Simulation summary

Pt8Si2B [C2/m, No. 12] by r2SCAN, harmonic → highest phonon at Γ without the LO shift by r2SCAN 491 cm⁻¹, most imaginary phonon (negative, or 0 if there is none) by r2SCAN -63 cm⁻¹, lowest optical phonon at Γ (negative if imaginary) by r2SCAN -42 cm⁻¹, top of the phonon spectrum by r2SCAN 504 cm⁻¹, lowest phonon among the waves that double the cell (negative if imaginary) by r2SCAN -63 cm⁻¹
La4Ga3Ge [Pmm2] by r2SCAN (remark: the magnetic order is undecided) → largest atomic moment 0.17 μB, magnetisation 0.07 T, size of the spin polarisation at Fermi level 43 %